First-principles data

compound & space group & system & theory & remark & result \\
\hline
amorphous oxide of Ga and Zn in the atomic ratio 2:1 & - & Ga atom (neighbours O at 1.83, 1.87 and 1.94 Å; H at 1.56 Å; nearest metal Zn at 2.85 Å; 1.56 Å from the defect) at an O vacancy holding two H (charge 0; as two H on metals; the missing O was bonded to 3 Ga; nearest metals Ga at 1.6 Å, Ga at 2.2 Å, Ga at 3.1 Å, Zn at 3.2 Å and Ga at 3.3 Å) & LAK ΔSCF on r2SCAN geometries & not checked against measurements; a learned potential made the glass & core-level Ga 2p binding-energy shift (relative to its element's mean in the defect-free film) 0.13 eV \\
two-atom system of uncharged Zr and I in free space & - & lowest-energy spin-unrestricted solution found & scalar-relativistic r2SCAN & - & expectation value of S² (0.8 Å apart) 0.75; expectation value of S² (0.9 Å apart) 0.75; expectation value of S² (1 Å apart) 0.75; expectation value of S² (1.1 Å apart) 0.75; expectation value of S² (1.2 Å apart) 0.75; expectation value of S² (1.3 Å apart) 0.86 \\
product complex of the gas-phase reaction Al(CH3CH(CH3)O)(CH3)2 + B(OH)(OSiH3)2 → Al(OB(OSiH3)2)(CH3)2 + CH3CH(CH3)OH & - & singlet; second reactant: a molecular model of boron's hydroxyl; surface modeled: silica & ωB97M-V//ωB97X-D3(BJ) & not checked against measurements & enthalpy at 298 K relative to the separated reactants -137.0 kJ/mol \\
gas-phase oxidative addition WCp2 + CH4 → WH(CH3)Cp2 & - & - & r2SCAN-D4//ωB97X-D3(BJ) & the same calculation in ωB97M-V missed its lab check on activation energies; strong spin-orbit coupling is left out & activation enthalpy at 298 K (from separated reactants, triplet path) 152.0 kJ/mol \\
zinc blende SiGe & F-43m & boron substituting for silicon, an ordered alloy, charge -1, atom: Si with 4 Ge at 2.40 to 2.43 Å, 3.8 Å from the defect & PBEsol ΔSCF on r2SCAN geometries & such values missed their lab check; metastable, as the same atoms form a lower defect; one k-point can split like atoms by about 0.3 eV; the frozen core may make Si's shifts 10 to 20% too large & core-level Si 2p binding-energy shift (relative to the perfect crystal) -0.28 eV \\
clean Ru(0001) & - & C atom (in C6H14N; bonded to 3 H and C; one of 4 alike) of the adsorbed product of the step SiH3(NiPr2) → SiH3* + NiPr2*, at a coverage of 0.99/nm² & r2SCAN on r2SCAN+rVV10 geometries & the product may have lower forms & Bader charge of C (ground state) 0.02 e; range of the initial-state C 1s shifts over the like atoms (highest less lowest) 0.15 eV \\
InP & F-43m & relaxed (111)[11-2] shear, constant hydrostatic P = 4 GPa, stress and strain measured from the pressurized state & DFT-r2SCAN & not checked against measurements & ideal shear strength (first peak of the true stress) 3.88 GPa; engineering shear strain at the peak stress 31.5 % \\
bare monoclinic-phase HfO2 (001) substrate & - & surface Hf atom (bonded to 6 O, and to O of the adsorbate; 1.1 Å below the adsorbate-free surface's top heavy atom) beside intact adsorbed EtOH, at a coverage of 0.95/nm² & r2SCAN ΔSCF on r2SCAN+rVV10 geometries & its lab check passed, but had no case like this; the surface is metastable, as it has a lower form; at best metastable, as a reacted form is lower; less sure for a transition metal in a compound & core-level Hf 4f7/2 binding-energy shift (relative to the substrate's own line) 0.12 eV; initial-state part of the Hf 4f7/2 shift (relative to the substrate's own line) 0.00 eV; final-state (screening) part of the Hf 4f7/2 shift (relative to the substrate's own line) 0.12 eV \\
the reaction CH3I* → CH3* + I* on N-terminated ε-TaN(10-11) & - & - & r2SCAN+rVV10//rev-vdW-DF2 & the same calculation in rev-vdW-DF2 missed its lab check & activation barrier from the adsorbed reactant 0.48 eV; energy of the transition state relative to the gas-phase reactant -1.16 eV \\
amorphous oxide of In and Ga in the atomic ratio 1:5 & - & O atom (neighbours Ga at 1.86 Å (which has 3 O), Ga at 1.90 Å (4 O), Ga at 1.92 Å (4 O); 2.14 Å from the defect) at an O vacancy (charge +1; the missing O was bonded to 1 In and 2 Ga; nearest metals Ga at 1.7 Å, In at 1.9 Å, Ga at 2.3 Å, Ga at 3.2 Å and Ga at 3.4 Å) & HSE06 on r2SCAN geometries & a learned potential made the glass; this form is never the stable one in HSE06 & net s spin on the atom (in its PAW sphere) 0.008 electrons; net p spin on the atom (in its PAW sphere) 0.054 electrons \\
Ta & Im-3m & free-standing (110) slab, 1.87 nm thick,, decomposed using atomic-sphere projections, conduction along [1-1-1] at 300 K, film of 8 atomic planes & DFT-r2SCAN & - & share of the ballistic conductance (layer 1 from the top) 13.4 %; share of the ballistic conductance (layer 2 from the top) 10.4 %; share of the ballistic conductance (layer 3 from the top) 12.9 %; share of the ballistic conductance (layer 4 from the top) 13.3 % \\
otherwise H-covered Si(001)-2×1, calculated in a cell of four dimers & - & reaction Cl* + H* → HCl(g) (recombinative desorption) at neighbouring atoms of two dimers in one row (Si-Cl and Si-H), slab model with a 1.18 nm² lateral cell & r2SCAN+rVV10 & not checked against measurements & reaction energy (to the separated products) 3.16 eV; reaction energy (to the adsorbed products, before desorption) 3.11 eV; desorption energy of the gaseous product 0.04 eV \\
amorphous In-Ga-Zn oxide (In:Ga:Zn = 4:2:3) & - & O atom (bonded to 2 In and 1 Ga; 3.11 Å from the defect) at an O vacancy holding one H (charge +1; as H on metal; the missing O was bonded to 1 In, 1 Ga and 1 Zn; nearest metals Ga at 1.9 Å, Zn at 2.3 Å, In at 2.6 Å, Zn at 3.0 Å and In at 3.5 Å) & DFT-r2SCAN & not checked against measurements; a learned potential made the glass; without the cell's charged background, about 0.2 eV higher per unit of positive charge; with the core hole its sign may differ & initial-state O 1s binding-energy shift (relative to its element's mean in the defect-free film) 0.29 eV; initial-state O 1s binding-energy shift (relative to the same atom without the defect) 0.11 eV \\
clean Mo(110) & - & reaction [C2H5S]* + Mo(CO)6 → [C2H5S]Mo(CO)5* + CO at a full inhibitor layer of ethanethiol (bound by EtSH → C2H5S* + ½ H2; 5.9 per nm²), less one molecule per cell,, 1.54 nm² of surface per supercell & optB88-vdW//r2SCAN+rVV10 & not checked against measurements; from a constrained structure, not a true saddle & transition-state energy (relative to the separated reactants) 0.85 eV; activation barrier (from the adsorbed state) 1.12 eV \\
the aqueous equilibrium [Fe(C6H4O2)(H2O)4]⁺ ⇌ [Fe(C6H4O2)(OH)(H2O)3] + H⁺ & - & ligand, in any protonation state: catecholate & r2SCAN-D4/SMD//B3LYP-D4 with 12 explicit outer waters & the same calculation in ωB97M-V/SMD missed its lab check; the method's mean absolute error on like measurements is 2.6 log units; a ligand is largely a radical, so the oxidation state is only formal & pKa at 25 °C 5.7 \\
bare monoclinic-phase ZrO2 (-111) substrate & - & Ru atom (bonded to 10 C) of intact adsorbed Ru(EtCp)2, at a coverage of 0.75/nm² & PBEsol ΔSCF on r2SCAN+rVV10 geometries & not checked against measurements; less sure for a transition metal in a compound & core-level Ru 3d5/2 binding-energy shift (relative to Ru bonded to 10 C in gaseous Ru(EtCp)2) 0.04 eV \\
Si2CN4 & Aea2 & Al on C's site & DFT-r2SCAN & the spin is unsure & unpaired electrons (charge +3) 2; unpaired electrons (charge +1) 2; unpaired electrons (charge 0) 1; unpaired electrons (charge -1) 0.0; local moment on the Al atom (charge +3, in its PAW sphere) 0.02 μB; local moment on the Al atom (charge +1, in its PAW sphere) -0.02 μB \\
the (118)[1-10] symmetric tilt grain boundary in C11b MoSi2 & - & - & r2SCAN + Landauer transport & this method missed its lab check on pure metals' clean boundaries; sensitive to the cell, as the crystal has few channels; may not be converged & specific resistance 10.2 fΩ m²; mean electron reflection probability 57.7 %; Landauer conductance per area 0.05644 ×10¹⁵ S/m² \\
zinc blende AlAs & F-43m & tin substituting for arsenic, q = -1, defect density 1×10²⁰ cm⁻³, RTA at 300 K, without phonon-carrier scattering & r2SCAN + T-matrix and Boltzmann transport & this method missed its lab check on dopants that give free carriers; the defect's scattering is probably a little low & phonon frequency (below which 50% of the heat is carried) 1.7 THz; phonon mean free path (below which 50% of the heat is carried) 280 nm \\
12.5% Ge-substituted polar orthorhombic ZrO2 (Pca21) with layer-by-layer dopant filling of adjacent cation planes normal to a & - & fully relaxed Zr28Ge4O64 supercell, single-domain, x_1 along the long axis and x_3 along P, with P referenced to fluorite & r2SCAN+rVV10 & not checked against measurements & elastic constant C11 335 GPa; elastic constant C22 362 GPa; elastic constant C33 367 GPa; elastic constant C23 130 GPa; elastic constant C13 105 GPa; elastic constant C12 137 GPa \\
amorphous oxide of Ga and Zn in the atomic ratio 1:1 & - & Ga atom (neighbours O at 1.81, 1.83, 1.83 and 1.89 Å; nearest metal Zn at 2.81 Å; 6.13 Å from the defect) at an O vacancy holding one H (charge 0; as H on metal; the missing O was bonded to 1 Ga and 2 Zn; nearest metals Zn at 1.5 Å, Zn at 2.1 Å, Ga at 2.7 Å, Ga at 3.0 Å and Ga at 3.4 Å) & LAK on r2SCAN geometries & a learned potential made the glass; this form is never the stable one in HSE06 & net s spin on the atom (in its PAW sphere) 0.004 electrons; net p spin on the atom (in its PAW sphere) 0.004 electrons; net d spin on the atom (in its PAW sphere) 0.001 electrons \\
cation-codoped polar orthorhombic Hf0.5Zr0.5O2 containing In (6.25% of cation sites) and Ta (6.25% of cation sites) & - & zero stress, one Hf14Zr14In2Ta2O64 SQS supercell, coherent switching, oxygen moving across the cation planes, Pbcm pathway & HSE06 on r2SCAN+rVV10 geometries & not checked against measurements & switching barrier 175.2 meV per formula unit \\
the gas-phase dissociative ionization e⁻ + NBr2 → NBr⁺ + Br + 2 e⁻ & - & - & CCSD(T)//ωB97X-D3(BJ) & not checked against measurements & thermochemical threshold energy at 0 K 11.87 eV \\
gaseous Ru(allyl)I(CO)⁻ & - & doublet, anion of: (allyl)(carbonyl)iodoruthenium & ωB97X-D3(BJ) & - & Hirshfeld spin population on the I atom 0.01; Hirshfeld spin population on the carbonyl ligand -0.02 \\
gas-phase reaction CH3N(CH3)CH2CHCH2 → N(CH3)2 + CH2CHCH2 & - & - & r2SCAN-D4//PBE0-D3(BJ) & not checked against measurements & reaction enthalpy at 298 K 221.7 kJ/mol \\
NbSnS2 & P63/mmc & r2SCAN-relaxed structure & DFT-HSE06 & - & product ρλ of resistivity and mean free path (constant mean free path, along a) 18.9 ×10⁻¹⁶ Ω m²; product ρλ of resistivity and mean free path (constant mean free path, along c) 80.8 ×10⁻¹⁶ Ω m²; product ρλ of resistivity and mean free path (constant mean free path, from the conductivity's mean over directions) 25.4 ×10⁻¹⁶ Ω m² \\
clean Re(0001) & - & etch step CCl4(g) → CCl3 (on 2 Re) + Cl (on 3 Re), where the CCl3 is held only through its Cl, with no bond from its C to the surface (CCl4 breaking its C-Cl bond), periodic surface cell, 1.05 nm² in area & r2SCAN+rVV10 & - & Cl-C distance at the transition state (a bond that the reaction breaks) 2.20 Å; lower bound on the transition state's imaginary frequency 89 cm-1 \\
reaction BC* → B* + C* on Al/Rh-terminated RhAl(110) & - & - & harmonic transition-state theory on optB88-vdW//rev-vdW-DF2 & the same calculation in rev-vdW-DF2 missed its lab check on barriers & log10 of the forward rate constant in s⁻¹ (200 °C) -2.6; log10 of the forward rate constant in s⁻¹ (300 °C) 0.2; log10 of the forward rate constant in s⁻¹ (400 °C) 2.1; log10 of the backward rate constant in s⁻¹ (300 °C, per site at unit coverages) 6.5 \\
aqueous cleavage of the Hf-O bond of Hf(OH)3-OTi(OH)3 (a cluster model of doped or mixed HfO2) by HF2⁻ & - & with 3 more explicit water molecules and 1 mol dm⁻³ etchant, entering group attaches to the metal first, not the most favourable route found & r2SCAN-D4/SMD//B3LYP-D4 & this method missed its lab check; the vibrations don't confirm a saddle; the metal has fewer neighbors than in many solids, so may react far more easily than its film; the metal may hold too few waters; ωB97M-V's barriers on metals are below measured ones; forms with a further bridge, which can be much lower, were left out & Gibbs energy barrier at 25 °C (largest rise from the reactants or any minimum reached first) 79.3 kJ/mol \\
N_O in a-In2O3 & - & at an O site with original In–O bond lengths of 2.09, 2.10 and 2.17 Å & DFT-HSE06 & a learned potential made the glass; not checked against measurements, and a related check on crystals missed; a single hole may be bound too weakly; one site in one model & effective correlation energy U 1.37 eV \\
TiN (100), bare & - & reaction [C4H9S]* + WF6 → F* + [C4H9S]WF5 at a full inhibitor layer of butanethiol (bound by BuSH → C4H9S* + ½ H2; 5.6 per nm²), at a gas pressure of 10 Pa, in a 1.78 nm² simulation cell & transition-state theory on optB88-vdW//r2SCAN+rVV10 & not checked against measurements; from a constrained structure, not a true saddle; its electronic state is in doubt; the constraint may raise the top; the reference layer relaxed to a lower form; the top may be a constrained point on the way into the layer; with estimated vibrations & Arrhenius activation energy of the reaction from the adsorbed state (400 °C) 1.77 eV; log10 of the rate constant of the reaction from the adsorbed state in s⁻¹ (400 °C) -2.4 \\
an isolated pair of neutral Ca and Br atoms & - & lowest electronic state found, relative to the separate atoms & scalar-relativistic Hartree-Fock & not checked against measurements & interaction energy (0.6 Å apart) 725.8 eV; interaction energy (0.7 Å apart) 452.5 eV; interaction energy (0.8 Å apart) 298.0 eV; interaction energy (0.9 Å apart) 199.6 eV; interaction energy (1 Å apart) 133.5 eV; interaction energy (1.1 Å apart) 90.59 eV \\